First-principles data

amorphous 2:1:2 indium-gallium-zinc oxide, O atom (of a hydroxyl; neighbours Ga at 1.93 Å (which has 5 O), Zn at 2.12 Å (5 O), In at 2.27 Å (5 O); H at 1.017 Å; 1.02 Å from the defect) at an O vacancy holding two H (charge +2; as one H on metal and a hydroxyl; the missing O was bonded to 2 In, 1 Ga and 1 Zn; nearest metals Zn at 1.9 Å, In at 2.2 Å, Ga at 2.4 Å, In at 2.6 Å and Zn at 3.2 Å)
functional: r2SCAN
remark: not checked against measurements; a learned potential made the glass; without the cell's charged background, about 0.2 eV higher per unit of positive charge; with the core hole its sign may differ
initial-state contribution to the O 1s binding energy shift from the average over O atoms in the defect-free film: 1.22 eV
initial-state O 1s core-level binding energy shift relative to the same atom in the defect-free structure: 1.55 eV

isolated C⁰–Se⁰ atom pair, lowest-energy electronic solution found, vs. two non-interacting atoms
functional: scalar-relativistic MP2
remark: not checked against measurements
potential energy of interaction with the atoms 0.9 Å apart: 55.91 eV
potential energy of interaction with the atoms 1 Å apart: 31.08 eV
potential energy of interaction with the atoms 1.1 Å apart: 15.19 eV
potential energy of interaction with the atoms 1.2 Å apart: 5.331 eV
potential energy of interaction with the atoms 1.3 Å apart: -0.561 eV
potential energy of interaction with the atoms 1.4 Å apart: -3.904 eV

tBuCOOH adsorbed on Si0.5Ge0.5(100)-(2×1), with one H on each dimer atom, coverage 0.82 per nm², reacted: C5H11O2 (with H from the surface, on Si)
functional: rev-vdW-DF2//r2SCAN+rVV10
remark: not checked against measurements; one random arrangement of the alloy; other products may be lower
reactive adsorption energy from the gas (negative if exothermic): -1.12 eV

vacancy of Se beside a vacancy of Se across the layer in free-standing monolayer GeSe (puckered)
functional: HSE06
stable charge state at midgap Fermi level: 0.00 e
maximum stable charge state: 1 e
lower end of the range of stable charges: -1 e

parallel bilayer of MoSi2N4 sliding from AbBcBbA BcCaCcB to AbBcBbA CaAbAaC stacking, bottom-up stacking notation, uppercase anions
functional: LDA
remark: not checked against measurements; the LDA lacks long-range dispersion
interlayer binding energy: 9.02 meV Å⁻²

α-quartz SiO2 (P3221), F on O's site next to Mg on Si's site, charge 0, spin 1/2, about C1 symmetry, nucleus: Si with 4 O at 1.59 to 1.67 Å, 1.67 Å from the atom with the most spin
functional: HSE06
remark: HSE06, which gave the structure, may spread the hole too far
Voronoi spin population of the atom: -0.009 electrons
PAW-sphere s spin population of the atom: -0.004 electrons
spin-up minus spin-down p occupation in the atom's PAW sphere: -0.010 electrons
atomic d spin population ρ$_d$ (PAW sphere): -0.001 electrons

formation of [Fe(C$_5$H$_7$O$_2$)(H$_2$O)$_4$]²⁺ and 2 H$_2$O from [Fe(H$_2$O)$_6$]³⁺ and C$_5$H$_7$O$_2$⁻ in aqueous solution, ligand, in any protonation state: acetylacetonate
functional: PBE0-D3(BJ)/SMD//B3LYP-D4 with 12 explicit outer waters
remark: the same calculation in ωB97M-V/SMD missed its lab check; the method's mean absolute error on like measurements is 2.2 log units
base-10 logarithm of the binding constant K at 25 °C: 15.2

GaInZnO$_4$ (R3m), Er substituting for In, ordered model, q = 0, orientational average
functional: PBEsol (partly with r2SCAN force constants) + T-matrix and Boltzmann transport
remark: the same calculation in r2SCAN missed its lab check; the real, disordered material conducts heat much less well
lattice thermal conductivity κ$_L$ (300 K, 1e17 defects/cm³): 23.2 W/m·K
k$_L$ (300 K, defect conc. 1e18 cm⁻³): 23.2 W/m·K
300 K lattice thermal conductivity at a defect density of 1E19 cm-3: 22.9 W/m·K
κ$_L$ at 300 K with 1 × 10²⁰ defects/cm³: 21.0 W/m·K
lattice thermal conductivity (LTC) with 1 × 10^21 defects/cm^3 at T = 300 K: 15.2 W/m·K

the reaction CH3NCH2* → CH3NCH* + H* on N/Ti-terminated TiN(100)
functional: harmonic transition-state theory on rev-vdW-DF2
remark: this method missed its lab check on barriers
log10 of the forward rate constant in s⁻¹ at 200 °C: 1.2
log10 of the forward rate constant in s⁻¹ at 300 °C: 3.0
log10 of the forward rate constant in s⁻¹ at 400 °C: 4.3
log10 of the backward rate constant in site⁻¹ s⁻¹ at 300 °C and unit coverages: 8.3
log₁₀ of the surface reaction probability per collision from the gas phase at 300 °C: -5.1

monoclinic HfO$_2$ (P2$_1$/c), pair made of an O vacancy defect and F substituting for O, charge 0, spin 1/2, on the O site with 4 Hf at a mean 2.20 Å and the O site with 3 Hf at a mean 2.08 Å, about C1 symmetry, nucleus: Hf with 7 O at 2.04 to 2.27 Å, 3.57 Å from the atom with the most spin
functional: r2SCAN on HSE06 geometries
remark: hardly checked against measurements for such a metal; the orbital term is left out, and may be large; the isotropic part lacks core polarization
isotropic component of the ¹⁷⁷Hf hyperfine tensor: 7.67 MHz
dipolar ¹⁷⁷Hf hyperfine coupling constant T (A∥ = a$_{iso}$ + 2T): -0.33 MHz

gas-phase reaction ZnHMe → ZnH + Me
functional: a collision-limit estimate on r2SCAN-D4//PBE0-D3(BJ)
remark: not checked against measurements
log10 of the upper limit to the high-pressure-limit rate constant (s⁻¹) at 200 °C: -14.2
log10 of the upper limit to the high-pressure-limit rate constant (s⁻¹) at 300 °C: -8.7
log10 of the upper limit to the high-pressure-limit rate constant (s⁻¹) at 400 °C: -4.8

wurtzite AlN with Zn on 8.33% of the cation sites and Hf on 8.33% of the cation sites, (0001) film at +3% biaxial strain, one quasi-random Al40Zn4Hf4N48 cell, single domain
functional: r2SCAN
remark: not checked against measurements
stress-form piezoelectric constant (e33): 2.44 C/m2
stress-form piezoelectric constant (e31): -0.45 C/m2
stress-form piezoelectric constant (e15): -0.10 C/m2
piezoelectric stress constant e$_{31}$,f of a clamped thin film: -1.56 C/m2